First-principles data

Formula	Space group	Case	Functional	Remark	Result
tetragonal WCu	P4/mmm, no. 123	-	DFT (r2SCAN)	-	electronic DOS in a window of about ±0.2 eV centered on the Fermi energy 0.799 states/eV per atom; Fermi velocity averaged over the Fermi surface 4.707 10⁵ m/s
hexagonal ReWSe<sub>4</sub>	P-6m2, no. 187	-	rev-vdW-DF2	-	electronic DOS in a window of about ±0.2 eV centered on the Fermi energy 0.619 states/eV per atom
tetragonal Pd<sub>4</sub>Se	P-42<sub>1</sub>c, no. 114	+1% uniaxial strain along [001]	rSCAN	-	electronic DOS in a window of about ±0.2 eV centered on the Fermi energy 0.463 states/eV per atom
orthorhombic MoWGeSi<sub>3</sub>	Amm2, no. 38	+2% uniaxial strain along [100]	DFT (PBE)	doubtful	electronic DOS in a window of about ±0.2 eV centered on the Fermi energy 0.109 states/eV per atom